Hf2TiS2Se4 (P3m1), -1.5% biaxial strain in the (0001) plane by r2SCAN+D3(BJ) → near-Fermi-level density of states (DOS, window half-width ≈ 0.2 eV) 0.092 states/eV per atom, E_strained − E_unstrained 5.170 meV atom⁻¹, mean biaxial stress (tension positive) -2.376 GPa
LuCu4Au (F-43m, #216) by hybrid DFT (HSE06) → near-Fermi-level density of states (DOS, window half-width ≈ 0.2 eV) 0.418 states/eV per atom
MgNi2Al (P4/mmm, #123) by hybrid DFT (HSE06) → near-Fermi-level density of states (DOS, window half-width ≈ 0.2 eV) 0.307 states/eV per atom, mean magnitude of the group velocity on the Fermi surface 9.064 10⁵ m/s
Pd2AgZn (Fm-3m, #225) by hybrid DFT (HSE06) → near-Fermi-level density of states (DOS, window half-width ≈ 0.2 eV) 0.129 states/eV per atom
ScRhIr2 (P4/mmm, #123) by DFT (r2SCAN) → near-Fermi-level density of states (DOS, window half-width ≈ 0.2 eV) 0.909 states/eV per atom, mean magnitude of the group velocity on the Fermi surface 4.301 10⁵ m/s
SrMgZnGa2 (I-4m2, #119), at p = 2 GPa by optB88-vdW → near-Fermi-level density of states (DOS, window half-width ≈ 0.2 eV) 0.416 states/eV per atom
VGe (P213, #198) by DFT (r2SCAN) → near-Fermi-level density of states (DOS, window half-width ≈ 0.2 eV) 0.483 states/eV per atom
Sr2CuSn3 (Cm, #8) by hybrid DFT (HSE06) → near-Fermi-level density of states (DOS, window half-width ≈ 0.2 eV) 0.390 states/eV per atom, Hill shear modulus 14.90 GPa, VRH-averaged elastic modulus E 39.78 GPa, isotropic Poisson ratio (VRH) 0.335, longitudinal wave speed c_L in a polycrystal 3.187 km s⁻¹, polycrystalline shear wave velocity 1.587 km s⁻¹
YTiSi (P4/nmm, #129) by DFT (r2SCAN) → near-Fermi-level density of states (DOS, window half-width ≈ 0.2 eV) 0.965 states/eV per atom, isotropically averaged Drude plasma energy 2.569 eV, bare in-plane plasma frequency ω_p,ab 2.802 eV, c-axis Drude plasma frequency 2.024 eV, bulk resistivity × MFP, directional mean 18.65 10⁻¹⁶ Ω m², bulk resistivity × MFP, basal plane 16.42 10⁻¹⁶ Ω m²
tetragonal TiIr by DFT (LDA) → near-Fermi-level density of states (DOS, window half-width ≈ 0.2 eV) 1.027 states/eV per atom, mean magnitude of the group velocity on the Fermi surface 4.148 10⁵ m/s, isotropically averaged Drude plasma energy 6.267 eV, bare in-plane plasma frequency ω_p,ab 5.836 eV, c-axis Drude plasma frequency 7.050 eV, bulk resistivity × MFP, directional mean 6.240 10⁻¹⁶ Ω m²
SrRuSi3 (I4mm, #107) by hybrid DFT (HSE06) → near-Fermi-level density of states (DOS, window half-width ≈ 0.2 eV) 0.358 states/eV per atom
Al2In2N2PAs (Pmm2), -1% biaxial strain in the (100) plane by DFT (PBEsol) → near-Fermi-level density of states (DOS, window half-width ≈ 0.2 eV) 0.245 states/eV per atom, E_strained − E_unstrained 1.368 meV atom⁻¹, mean biaxial stress (tension positive) -1.386 GPa
Ga2SnTe4 (C2/m, #12) by DFT (LDA) → near-Fermi-level density of states (DOS, window half-width ≈ 0.2 eV) 0.314 states/eV per atom
ZrTi3N2S2 (P3m1, #156) by hybrid DFT (HSE06) → near-Fermi-level density of states (DOS, window half-width ≈ 0.2 eV) 0.340 states/eV per atom
Hf3TaC2N2 (P4/mmm, #123), same cell size and shape as Hf3ZrC2N2 by DFT (r2SCAN) → near-Fermi-level density of states (DOS, window half-width ≈ 0.2 eV) 0.289 states/eV per atom
In3Al2P2Bi3 (R3m) by r2SCAN+SOC → near-Fermi-level density of states (DOS, window half-width ≈ 0.2 eV) 0.057 states/eV per atom